KNaZn2P2 (space group P4mm, #99), in the unit cell of RbNaZn2P2 / hybrid DFT (HSE06) / lowest optical phonon at the zone centre (negative if imaginary): 95.87 cm⁻¹